When aqueous [Co(CH2N5)2(H2O)4] (octahedral, quartet, ligand bound by 2 ring N; ligand, in any protonation state: 5-aminotetrazolate) is calculated with ωB97M-V/SMD//B3LYP-D4 with no outer waters, the partial charge on Co from IAO population analysis is 1.39 e, the mean intrinsic atomic orbital charge per 5-aminotetrazolate ligand is -0.78 e, the IAO charge per coordinated H2O (avg.) is 0.04 e, the IAO charge on the most positive H is 0.429 e and the atomic spin population of cobalt is 2.78.

When the reaction SiMe3(NHSiMe3) → Si2C5H16N* + CH3* (SiMe3(NHSiMe3) = hexamethyldisilazane) on clean (0001) surface of ruthenium (A = 1.01 nm² per cell) is calculated with RPBE//r2SCAN+rVV10 (remark: not checked against measurements), the ΔE$_{rxn}$ (separated reactants → adsorbed products, surface annealed) is 0.30 eV.

We ran r2SCAN+rVV10 on W on free-standing pristine graphene under +6% biaxial strain (tensile) (remark: this method missed its lab check) and found that its binding energy at the most stable site, relative to the free atom (positive = bound) is 1.21 eV, its energy at the penetration transition state, referenced to the free atom is 0.62 eV, its adsorption energy at the most stable site relative to bulk W, negative if more stable than the bulk is 7.15 eV and its formation energy of the pass-through transition state, referenced to bulk W is 8.98 eV.

We ran r2SCAN+rVV10 on EtSH adsorbed on α-cristobalite SiO2(101) with 4.9 F per nm² (molecular adsorbate, areal density 0.61 nm⁻²) and found that its surface deformation energy is 0.02 eV, its adsorbate distortion energy is 0.00 eV, its ΔE$_{int}$ of the deformed adsorbate and slab is -0.40 eV and its non-local dispersion part of the adsorption energy is -0.21 eV.